Simulation summary

SnHfO₄ (space group Cmmm)
functional: DFT (PBE)
density: 7.882 g/cm³
average nearest-neighbor distance: 2.093 Å
length of lattice vector a: 6.847 Å
unit-cell parameter b: 6.897 Å
unit-cell parameter c: 3.223 Å
⟨d_NN⟩ (Sn site, 6-fold coordination): 2.100 Å

PbSr₃F₈ (space group C2/m)
functional: DFT (PBEsol)
density: 5.297 g/cm³
average nearest-neighbor distance: 2.499 Å
length of lattice vector a: 13.60 Å
unit-cell parameter b: 4.101 Å
unit-cell parameter c: 7.103 Å
angle between the a and c axes of the conventional cell: 99.98 deg

MgFeO₂ (space group R3̄m)
functional: DFT (PBE)
density: 4.778 g/cm³
average nearest-neighbor distance: 2.117 Å
length of lattice vector a: 2.986 Å
unit-cell parameter c: 15.14 Å
⟨d_NN⟩ (Fe site, 6-fold coordination): 2.177 Å

HfZrO₄ (space group P4̄2₁m)
functional: DFT (PBEsol)
density: 7.369 g/cm³
average nearest-neighbor distance: 2.079 Å
length of lattice vector a: 4.832 Å
unit-cell parameter c: 6.442 Å
⟨d_NN⟩ (Zr site, 6-fold coordination): 2.098 Å

Rb₂Pd₃S₄ (space group Fddd)
functional: DFT (PBE)
density: 4.388 g/cm³
average nearest-neighbor distance: 2.644 Å
length of lattice vector a: 6.220 Å
unit-cell parameter b: 10.94 Å
unit-cell parameter c: 27.51 Å
⟨d_NN⟩ (S site, 3-fold coordination): 2.367 Å

zinc-blende InP (space group F4̄3m), ε_biax = -0.5% in the (001) plane
functional: DFT (PBE)
density: 4.599 g/cm³
average nearest-neighbor distance: 2.576 Å
shortest In nearest-neighbour distance: 2.576 Å
longest In bond length in the first coordination shell: 2.576 Å
lattice strain perpendicular to the (001) planes: 0.522 %
experimental value: unstrained InP (F-43m): density 4.79 g/cm³ (300 K)

LaLuAl₂O₆ (space group P2₁/c)
functional: DFT (r2SCAN)
density: 5.976 g/cm³
average nearest-neighbor distance: 1.856 Å
length of lattice vector a: 9.242 Å
unit-cell parameter b: 5.253 Å
unit-cell parameter c: 5.320 Å
angle between the a and c axes of the conventional cell: 93.48 deg

cubic double perovskite Cs₂AgSbI₆
functional: DFT (PBEsol)
density: 5.051 g/cm³
average nearest-neighbor distance: 3.178 Å
length of lattice vector a: 11.82 Å
⟨d_NN⟩ (I site, 2-fold coordination): 2.956 Å

Pt₂SiGe (space group Pmc2₁)
functional: DFT (PBE)
density: 12.61 g/cm³
average nearest-neighbor distance: 2.450 Å
length of lattice vector a: 3.687 Å
unit-cell parameter b: 6.098 Å
unit-cell parameter c: 5.749 Å
⟨d_NN⟩ (Pt site, 10-fold coordination): 2.740 Å

Nb₄C₃Hf (space group P6₃/mmc)
functional: DFT (PBEsol)
density: 9.100 g/cm³
average nearest-neighbor distance: 2.301 Å
length of lattice vector a: 3.121 Å
unit-cell parameter c: 25.36 Å
⟨d_NN⟩ (Hf site, 6-fold coordination): 3.119 Å

tetragonal BaTiO₃
functional: DFT (PBEsol)
density: 6.108 g/cm³
average nearest-neighbor distance: 2.083 Å
length of lattice vector a: 3.956 Å
⟨d_NN⟩ (Ba site, 8-fold coordination): 2.789 Å
experimental value: density 5.9988 g/cm³ (tetragonal, single crystal, 298 K), a = 3.992, c = 4.036 Å (tetragonal perovskite, 298 K)

Sr2LaTaO6 (space group Pmm2)
functional: DFT (PBEsol)
density: 5.752 g/cm³
average nearest-neighbor distance: 2.095 Å
length of lattice vector a: 3.987 Å
unit-cell parameter b: 7.822 Å
unit-cell parameter c: 5.472 Å
⟨d_NN⟩ (La site, 5-fold coordination): 2.302 Å

CaPbH₄ (space group P6̄m2)
functional: DFT-LDA
density: 6.365 g/cm³
average nearest-neighbor distance: 2.271 Å
length of lattice vector a: 3.844 Å
unit-cell parameter c: 5.123 Å
⟨d_NN⟩ (Ca site, 3-fold coordination): 2.219 Å

ScGaN₂ (space group Fd3̄m)
functional: DFT (PBEsol)
density: 5.764 g/cm³
average nearest-neighbor distance: 2.160 Å
length of lattice vector a: 8.696 Å

MgCuO2 (space group Amm2)
functional: rev-vdW-DF2
density: 4.770 g/cm³
average nearest-neighbor distance: 2.017 Å
length of lattice vector a: 2.870 Å
unit-cell parameter b: 2.832 Å
unit-cell parameter c: 10.27 Å
⟨d_NN⟩ (Cu site, 5-fold coordination): 2.079 Å

ZnSnN2 (space group P3m1)
functional: DFT (PBEsol)
density: 6.550 g/cm³
average nearest-neighbor distance: 2.035 Å
length of lattice vector a: 3.375 Å
unit-cell parameter c: 5.452 Å
first-shell ⟨d⟩ at the Sn site: 2.017 Å